DFT results

According to RPBE, bulk diffusion of Sc in Al (remark: the same calculation in r2SCAN missed its lab check) has a migration barrier of the pair of substitutional Sc and a vacancy on Al sites of 0.87 eV.